Simulation summary

When the reaction [C6H6N]* + Ru(tmm)(CO)3 → [C6H6N]Ru(tmm)(CO)2* + CO (Ru(tmm)(CO)3 = tricarbonyl(trimethylenemethane)ruthenium) at a full inhibitor layer of aniline (bound by aniline → C6H6N* + H*; 1.4 per nm²), less one molecule per cell, on dried a-SiO₂ with strained, exposed Si sites and 1.4 free OH/nm² (surface cell area 1.45 nm², p = 10 Pa) is calculated with transition-state theory on HSE06-D3(BJ)//r2SCAN+rVV10 (remark: not checked against measurements; an unconfirmed saddle; one patch of a glass that a learned potential made; the separated products may be too high; the slab has a lower form; with estimated vibrations), the log10 of the site-normalised net rate (s⁻¹) at 150 °C, parallel reactions not considered is -18.2, the log10 of the site-normalised net rate (s⁻¹) at 250 °C, parallel reactions not considered is -14.9 and the log10 of the site-normalised net rate (s⁻¹) at 350 °C, parallel reactions not considered is -12.7.
We ran transition-state theory on optB88-vdW//r2SCAN+rVV10 on the reaction MoOF4 → MoF4* + O* (with further changes of bonds) on bare TiSi₂ (C54) (001) (surface cell area 1.57 nm², p = 10 Pa) (remark: r2SCAN+rVV10 missed its lab check on sticking probabilities; a higher saddle may lie on the way; a lower path may exist; a lower, reacted state exists; a structure isn't fully relaxed; its electronic state is in doubt; other bonds change too; the slab has a lower form; with estimated vibrations) and found that its log10 of the site-normalised net rate (s⁻¹) at 150 °C, parallel reactions not considered is 4.3, its log10 of the site-normalised net rate (s⁻¹) at 250 °C, parallel reactions not considered is 4.2, its log10 of the site-normalised net rate (s⁻¹) at 350 °C, parallel reactions not considered is 4.2 and its log10 of the site-normalised net rate (s⁻¹) at 450 °C, parallel reactions not considered is 4.2.
We ran transition-state theory on rev-vdW-DF2//r2SCAN+rVV10 on the reaction Ru(tmm)(CO)3 → Ru(tmm)(CO)2* + CO (Ru(tmm)(CO)3 = tricarbonyl(trimethylenemethane)ruthenium) at a full inhibitor layer of acetic acid (bound by AcOH + OH* → C2H3O2* + H2O; 3.9 per nm²), less one molecule per cell, on amorphous Ta2O5 with 4.7 OH per nm² (1.27 nm² cell, gas at 10 Pa) (remark: not checked against measurements; from a constrained structure, not a true saddle; one patch of a glass that a learned potential made; other bonds change too; the slab has a lower form; with estimated vibrations) and found that its log10 of the site-normalised net rate (s⁻¹) at 150 °C, parallel reactions not considered is -14.2, its log10 of the site-normalised net rate (s⁻¹) at 250 °C, parallel reactions not considered is -11.7 and its log10 of the site-normalised net rate (s⁻¹) at 350 °C, parallel reactions not considered is -9.9.
When the reaction [C5H7O2]* + Ru(EtCp)(dmpd) → dmpd* + [C5H7O2]Ru(EtCp) (Ru(EtCp)(dmpd) = (2,4-dimethylpentadienyl)(ethylcyclopentadienyl)ruthenium) at a full inhibitor layer of acetylacetone (enol) (bound by Hacac + NH2* → C5H7O2* + NH3; 3.4 per nm²) on NH₂/NH-terminated amorphous Si₃N₄ (4.3 NH₂/nm², 4.3 NH/nm²) (surface cell area 1.16 nm², p = 10 Pa) is calculated with transition-state theory on optB88-vdW//r2SCAN+rVV10 (remark: not checked against measurements; a structure isn't fully relaxed; from a constrained structure, not a true saddle; its edge-sharing tetrahedra may be unusually reactive; one patch of a glass that a learned potential made; the final products' energy is unknown; the slab has a lower form; with estimated vibrations), the log10 of the site-normalised net rate (s⁻¹) at 150 °C, parallel reactions not considered is -86.8, the log10 of the site-normalised net rate (s⁻¹) at 250 °C, parallel reactions not considered is -70.4 and the log10 of the site-normalised net rate (s⁻¹) at 350 °C, parallel reactions not considered is -59.2.
When the reaction Mo(NMe2)4 → Mo(NMe2)3* + NMe2* (Mo(NMe2)4 = tetrakis(dimethylamido)molybdenum) at a full inhibitor layer of acetic acid (bound by AcOH → C2H3O2* + ½ H2; 7.4 per nm²) on clean W(110) (surface cell area 1.48 nm², p = 10 Pa) is calculated with transition-state theory on rev-vdW-DF2//r2SCAN+rVV10 (remark: not checked against measurements; from a constrained structure, not a true saddle; the final products' energy is unknown; the inhibitors move aside, over an unknown barrier; with estimated vibrations), the log10 of the site-normalised net rate (s⁻¹) at 150 °C, parallel reactions not considered is -97.6, the log10 of the site-normalised net rate (s⁻¹) at 250 °C, parallel reactions not considered is -80.2 and the log10 of the site-normalised net rate (s⁻¹) at 350 °C, parallel reactions not considered is -68.3.
When the reaction MoCl5 → MoCl4* + Cl* at a full inhibitor layer of hexafluoroacetylacetone (enol) (bound by Hhfac → C5HO2F6* + ½ H2; 2.6 per nm²), less one molecule per cell, on bare Mo(110) (1.54 nm² cell, gas at 10 Pa) is calculated with transition-state theory on r2SCAN+rVV10 (remark: not checked against measurements; an upper limit; other bonds change too; with estimated vibrations), the log10 of the site-normalised net rate (s⁻¹) at 250 °C, parallel reactions not considered is 4.1, the log10 of the site-normalised net rate (s⁻¹) at 400 °C, parallel reactions not considered is 4.1 and the log10 of the site-normalised net rate (s⁻¹) at 550 °C, parallel reactions not considered is 4.0.
We ran transition-state theory on optB88-vdW//r2SCAN+rVV10 on the reaction Ru(dmbd)(CO)3 → C9H9O3Ru* + H* (by C-H scission; Ru(dmbd)(CO)3 = tricarbonyl(2,3-dimethylbutadiene)ruthenium) at a full inhibitor layer of butylphosphonic acid (bound by BuPO3H2 → PC4H10O3* + ½ H2; 5.7 per nm²), less one molecule per cell, on clean Ru(0001) (surface cell area 1.57 nm², p = 10 Pa) (remark: not checked against measurements; from a constrained structure, not a true saddle; the final products' energy is unknown; the reference layer relaxed to a lower form; with estimated vibrations) and found that its log10 of the site-normalised net rate (s⁻¹) at 150 °C, parallel reactions not considered is -43.4, its log10 of the site-normalised net rate (s⁻¹) at 250 °C, parallel reactions not considered is -35.7 and its log10 of the site-normalised net rate (s⁻¹) at 350 °C, parallel reactions not considered is -30.4.
When the reaction triazole → C2H3N3* (with its ring open; triazole = 1,2,4-triazole) on clean Cu(111) (surface cell area 0.88 nm², p = 10 Pa) is calculated with transition-state theory on rev-vdW-DF2//r2SCAN+rVV10 (remark: this method missed its lab check on sticking probabilities; with estimated vibrations), the log10 of the site-normalised net rate (s⁻¹) at 150 °C, parallel reactions not considered is -11.4, the log10 of the site-normalised net rate (s⁻¹) at 250 °C, parallel reactions not considered is -9.1, the log10 of the site-normalised net rate (s⁻¹) at 350 °C, parallel reactions not considered is -7.5 and the log10 of the site-normalised net rate (s⁻¹) at 450 °C, parallel reactions not considered is -7.1.
We ran transition-state theory on r2SCAN+rVV10 on the reaction Ru(C6H6)(chd) → Ru(chd)* + C6H6* (and then C6H6 leaves to the gas; Ru(C6H6)(chd) = (benzene)(1,3-cyclohexadiene)ruthenium) on clean TiN(100) (surface cell area 1.16 nm², p = 10 Pa) (remark: this method missed its lab check on sticking probabilities; a higher saddle may lie on the way; an upper limit; the adsorbed molecule has a nearly broken bond) and found that its log10 of the site-normalised net rate (s⁻¹) at 150 °C, parallel reactions not considered is 4.2, its log10 of the site-normalised net rate (s⁻¹) at 250 °C, parallel reactions not considered is 4.2, its log10 of the site-normalised net rate (s⁻¹) at 350 °C, parallel reactions not considered is 4.1 and its log10 of the site-normalised net rate (s⁻¹) at 450 °C, parallel reactions not considered is 4.1.
We ran transition-state theory on HSE06-D3(BJ)//r2SCAN+rVV10 on the reaction [C6H5N]H* + Hf(NEtMe)4 → [C6H5N]Hf(NEtMe)3* + HNEtMe (Hf(NEtMe)4 = tetrakis(ethylmethylamido)hafnium) at a full inhibitor layer of aniline (bound by aniline + OH* → C6H6N* + H2O; 4.2 per nm²) on a-HfO₂ (6.7 OH/nm²) (surface cell area 1.19 nm², p = 10 Pa) (remark: not checked against measurements; a higher saddle may lie on the way; an unconfirmed saddle; crowded by its periodic images; one patch of a glass that a learned potential made; with estimated vibrations) and found that its log10 of the site-normalised net rate (s⁻¹) at 150 °C, parallel reactions not considered is -28.8, its log10 of the site-normalised net rate (s⁻¹) at 250 °C, parallel reactions not considered is -24.6 and its log10 of the site-normalised net rate (s⁻¹) at 350 °C, parallel reactions not considered is -21.7.
When the reaction O-H* + WCl5 → O-WCl4* + HCl at a full inhibitor layer of bis(dimethylamino)dimethylsilane (bound by SiMe2(NMe2)2 + H* → SiC4H12N* + C2H7N; 1.8 per nm²) on a-Al₂O₃ (7.2 OH/nm²) (surface cell area 1.11 nm², p = 10 Pa) is calculated with transition-state theory on optB88-vdW//r2SCAN+rVV10 (remark: not checked against measurements; from a constrained structure, not a true saddle; one patch of a glass that a learned potential made; the slab has a lower form; the top may be a constrained point on the way into the layer; with estimated vibrations), the log10 of the site-normalised net rate (s⁻¹) at 250 °C, parallel reactions not considered is 2.3, the log10 of the site-normalised net rate (s⁻¹) at 400 °C, parallel reactions not considered is 1.6 and the log10 of the site-normalised net rate (s⁻¹) at 550 °C, parallel reactions not considered is 1.2.
When the reaction Hf(NMe2)4 → Hf(NMe2)3* + NMe2* (Hf(NMe2)4 = tetrakis(dimethylamido)hafnium) at a full inhibitor layer of (dimethylamino)trimethylsilane (bound by SiMe3(NMe2) + H* → SiC3H9* + C2H7N; 2.7 per nm²) on a-MoO₃ surface (4.1 OH nm⁻²) representing the native oxide of molybdenum (surface cell area 1.46 nm², p = 10 Pa) is calculated with transition-state theory on rev-vdW-DF2//r2SCAN+rVV10 (remark: not checked against measurements; a surface atom is drawn up, over an unknown barrier; from a constrained structure, not a true saddle; one patch of a glass that a learned potential made; the product can fall back, so it assumes a further step that takes 1 s; with estimated vibrations), the log10 of the site-normalised net rate (s⁻¹) at 150 °C, parallel reactions not considered is -13.0, the log10 of the site-normalised net rate (s⁻¹) at 250 °C, parallel reactions not considered is -13.6 and the log10 of the site-normalised net rate (s⁻¹) at 350 °C, parallel reactions not considered is -14.0.